Formula  System  Functional  Remark  Result
a Si dangling bond (backed by one Ge, one O and one Si) with added OH near the interface of SiO2 on Si0.5Ge0.5(001) strained to Si  0.7 Å into the Si0.5Ge0.5 from interface 2  HSE06  one site in one model  net spin magnetic moment in charge state 0 0.00 μ_B
C atom in an interstitial position near the boundary between nitrided SiO2 and 4H-SiC polar faces  0.6 Å into the amorphous SiO2 from interface 2, the C face, (000-1), of 4H-SiC against nitrided SiO2, bonded to 1 C + 1 O at charge +2, bonded to 1 C + 1 O + 1 Si at charge -2  HSE06  one site in one model; the defect moves or rebonds away from this site  net spin magnetic moment in charge state -1 1 μ_B; length of the shortest bond formed by the C atom, with O, charge state -1 1.359 angstrom; IAO charge of the C atom, charge state -1 -0.21 e; largest Hirshfeld atomic magnetic moment, on C, in charge state -1 0.50 μ_B
near-interface H interstitial in HfSiO4/Si(001)  3.7 Å into the Si from interface 1, the upper (001) face of Si against HfSiO4, bonded to 2 Si at charge +1, bonded to 1 Si at charge -1  HSE06  one site in one model; its depth differs with its charge  net spin magnetic moment in charge state -1 0.00 μ_B; length of the shortest bond formed by the H atom, with Si, charge state -1 1.632 angstrom; IAO charge of the H atom, charge state -1 -0.23 e
an adatom of N on free-standing monolayer 1T-ZrS2  -  HSE06  the same atoms are lower as another defect; such sites, shapes and spins missed their lab check  net magnetic moment from spin at q = +1 0.0 μ_B; nearest-neighbour N–S distance in charge state +1 1.75 angstrom; vertical height of N above the outermost atomic layer of the monolayer, charge state +1 0.50 angstrom; q_Bader(N), charge state +1 -1.05 e; net magnetic moment from spin at q = 0 1 μ_B; nearest-neighbour N–S distance in charge state 0 1.63 angstrom
Ga_Hf near the a-HfO2/a-InGa3Zn2O8 interface  6.1 Å into the amorphous HfO2 from interface 1, at a site bonded to 7 O  HSE06  one site in one model  net spin magnetic moment in charge state 0 1 μ_B; length of the shortest bond formed by the Ga atom, with O, charge state 0 1.893 angstrom; IAO charge of the Ga atom, charge state 0 1.08 e; largest Hirshfeld atomic magnetic moment, on O, in charge state 0 0.86 μ_B
O vacancy with 2 N in place of 2 O beside it near the interface of Al2SiO5 on GaN(0001)  0.8 Å into the amorphous Al2SiO5 from interface 1, the Ga face, (0001), of GaN against Al2SiO5  HSE06  one site in one model; its depth differs with its charge  net spin magnetic moment in charge state -1 1 μ_B; largest Hirshfeld atomic magnetic moment, on Ga, in charge state -1 0.48 μ_B
interstitial H near the interface of amorphous Al2O3 on ZnO(11-20)  2.3 Å into the ZnO from interface 1, bonded to 1 O at charge +1, bonded to 2 Zn at charge -1  HSE06  one site in one model  net spin magnetic moment in charge state 0 1 μ_B; length of the shortest bond formed by the H atom, with Zn, charge state 0 1.923 angstrom; IAO charge of the H atom, charge state 0 -0.16 e; largest Hirshfeld atomic magnetic moment, on H, in charge state 0 0.38 μ_B
an O vacancy with added H near the interface of Al2O3 on 4H-SiC(0001)  0.8 Å into the amorphous Al2O3 from interface 1, the Si face, (0001), of 4H-SiC against Al2O3  HSE06  one site in one model; the passivant doesn't stay bonded at the defect  net spin magnetic moment in charge state +2 1 μ_B; length of the shortest bond formed by the H atom, with O, charge state +2 0.973 angstrom; IAO charge of the H atom, charge state +2 0.41 e; largest Hirshfeld atomic magnetic moment, on Si, in charge state +2 0.49 μ_B
an O vacancy near the interface of amorphous Al2O3 on SnO(001)  6.1 Å into the amorphous Al2O3 from interface 2, at a site bonded to 3 Al  HSE06+D3(BJ)  one site in one model  net spin magnetic moment in charge state +2 0.00 μ_B; d(Al–Al), shortest across the vacancy in the +2 charge state 3.36 angstrom
S/h-BN (one atom on a free-standing monolayer with a single B vacancy)  at the transition state for passing through  RPBE-D3(0) on r2SCAN+rVV10 geometries  -  total spin moment Ms 1 μ_B
V_O–2H complex near the o-HfO2(100)/a-SiO2 interface  0.3 Å into the orthorhombic HfO2 from interface 1  HSE06  one site in one model; the passivant doesn't stay bonded at the defect; its depth differs with its charge  net spin magnetic moment in charge state +4 0.00 μ_B
Al on Si's site near the interface of SiO2 on the polar faces of Al0.25Ga0.75N  2.4 Å into the amorphous SiO2 from interface 1, the metal face, (0001), of Al0.25Ga0.75N against SiO2, at a site bonded to 4 O  HSE06  one site in one model  net spin magnetic moment in charge state +1 0.00 μ_B; length of the shortest bond formed by the Al atom, with O, charge state +1 1.670 angstrom; IAO charge of the Al atom, charge state +1 1.43 e
a Ga dangling bond (backed by three N) with added OH near the interface of Si3N4 on the polar faces of GaN  0.6 Å into the GaN from interface 1, the Ga face, (0001), of GaN against Si3N4  HSE06  one site in one model; its depth differs with its charge  net spin magnetic moment in charge state 0 0.00 μ_B
near-interface H interstitial in Si4O5N2/Si(001)  0.0 Å into the amorphous Si4O5N2 from interface 1, bonded to 1 Si at charge +1, bonded to 1 Si at charge -1  HSE06  one site in one model  net spin magnetic moment in charge state +1 0.00 μ_B; length of the shortest bond formed by the H atom, with Si, charge state +1 1.478 angstrom; IAO charge of the H atom, charge state +1 -0.12 e
O on N's site with added H near the interface of pseudomorphic Al0.25Ga0.75N on GaN(0001)  3.4 Å into the Al0.25Ga0.75N from interface 1, the Ga face, (0001), of GaN against Al0.25Ga0.75N  HSE06  one site in one model; its depth differs with its charge  net spin magnetic moment in charge state +2 0.00 μ_B
a Ge vacancy near the interface of GeO2 on Ge(001)  3.5 Å into the Ge from interface 1, at a site bonded to 4 Ge  HSE06  one site in one model  net spin magnetic moment in charge state -1 1 μ_B; d(Ge–Ge), shortest across the vacancy in the -1 charge state 3.19 angstrom; largest Hirshfeld atomic magnetic moment, on Ge, in charge state -1 0.46 μ_B